Computed values

BaLaAgS3 (Cmcm, #63), ε_[001] = +1.5%, uniaxial
functional: DFT-HSE06
lowest zone-center optical phonon frequency (negative if imaginary): 45.87 cm⁻¹

Hg5S2Se2Te (Imm2)
functional: DFT-r2SCAN
volumetric mass density: 7.689 g cm⁻³
average nearest-neighbor distance: 2.640 Å
lattice parameter a: 4.374 Å
b-axis length: 4.375 Å
lattice parameter c: 30.53 Å
average Hg-site bond length (4 nearest neighbors): 2.670 Å

PtCu2Al (F-43m, #216)
functional: DFT-r2SCAN
density of electronic states g(E) within roughly 0.2 eV on either side of the Fermi level: 0.305 states/eV per atom
average vF: 10.54 10⁵ m/s

TiIn4N5 (I-4m2, #119)
functional: DFT-PBEsol
density of electronic states g(E) within roughly 0.2 eV on either side of the Fermi level: 0.259 states/eV per atom
GH: 50.29 GPa
E_Hill: 135.1 GPa
C11: 230.7 GPa
C12: 81.26 GPa
C13: 119.7 GPa